DFT results

Within PBE0, the C$_{\mathrm{O}}$-H$_{\mathrm{i}}$ associate in baddeleyite-type HfO$_2$ (remark: C_O–H_i(+5) may not be converged) is found to have a complex binding energy for (C$_{\mathrm{O}}$–H$_{\mathrm{i}}$) (q = +5) formed from C$_{\mathrm{O}}$ (q = +4) + H$_{\mathrm{i}}$ (q = +1) (positive means attraction) of -0.42 eV.